{"compound": "Co3In2", "space_group": "P-3m1", "method": "PET-OMat-S (machine-learned potential)", "elastic constant C44 [GPa]": 51.14, "Poisson's ratio (Hill average)": 0.392, "longitudinal speed of sound in a polycrystal [km/s]": 4.002, "transverse speed of sound in a polycrystal [km/s]": 1.688, "elastic Debye temperature [K]": 224.9}
{"compound": "MgGeZn2O4", "space_group": "I-42m", "method": "MACE-MPA-0 (machine-learned potential)", "elastic constant C11 [GPa]": 132.0, "elastic constant C12 [GPa]": 95.88, "elastic constant C13 [GPa]": 93.92, "elastic constant C33 [GPa]": 124.5, "elastic constant C44 [GPa]": -620.8}
{"compound": "MgCd7S5Se3", "space_group": "P3m1", "method": "SevenNet-0 (machine-learned potential)", "formation energy [eV/atom]": -0.71}
{"compound": "BaBe2CdB2O6F2", "space_group": "P-3", "method": "PBEsol", "formation energy [eV/atom]": -2.73}
{"compound": "CoRuNi2", "space_group": "Pmm2", "system": "Pmm2 configuration", "method": "PBEsol", "formation energy [eV/atom]": 0.10}
{"compound": "W5Ta", "space_group": "P4/mmm", "system": "ε_biax = -1% in the (001) plane", "method": "EAM (force field)", "energy relative to the unstrained cell [meV/atom]": 4.950, "mean in-plane stress, positive in tension [GPa]": -4.930}
{"compound": "Zn5CdSiO8", "space_group": "Immm", "method": "r2SCAN", "volume [Å³/atom]": 10.6}
{"compound": "PbSnSeTe", "space_group": "Amm2", "method": "HSE06", "calculated band gap [eV]": 0.33}
{"compound": "Sc9Al3O2", "space_group": "P-3m1", "system": "ε_[11-20] = -2.4%, uniaxial", "method": "r2SCAN", "lattice constant a [Å]": 6.225, "lattice constant c [Å]": 7.678, "density [g/cm³]": 3.389, "mean distance to the nearest neighbour [Å]": 2.373, "shortest distance from O to its first shell of neighbours [Å]": 2.163, "longest distance from O to its first shell of neighbours [Å]": 2.227}
{"compound": "Ca2Ir4InSi3", "space_group": "P-4m2", "method": "vdW-DF3-opt2", "density of states within about 0.2 eV of the Fermi level [states/eV per atom]": 0.405}
{"compound": "ordered Cs0.5Rb0.5Ag3Te2", "space_group": "C2/m", "system": "ε_[001] = +0.8%, uniaxial", "method": "HSE06", "calculated band gap [eV]": 2.72}
{"compound": "Cu2HgSnSe2S2", "space_group": "Fmm2", "system": "+0.8% biaxial strain in the (001) plane", "method": "SevenNet-0 (machine-learned potential)", "energy relative to the unstrained cell [meV/atom]": 0.476, "mean in-plane stress, positive in tension [GPa]": 0.397}